First-principles data

Formula, Case, Method, Remark, ²H QCC (C_Q) [MHz], η_Q
amorphous In-Zn-O with In:Zn = 5:1, "H atom (of a hydroxyl; nearest O at 0.987 and 1.83 Å; its O has In at 2.25 Å (which has 6 O), In at 2.25 Å (6 O), In at 2.45 Å (5 O)) at an O vacancy holding two H (charge +2; as one H on metal and a hydroxyl; the missing O was bonded to 3 In; nearest metals In at 2.1 Å, In at 2.1 Å, In at 2.3 Å, In at 3.4 Å and In at 3.6 Å)", HSE06 on r²SCAN geometries, "such values missed their lab check, which had only other elements; a learned potential made the glass; includes a lasting rearrangement of the glass", 0.233, 0.08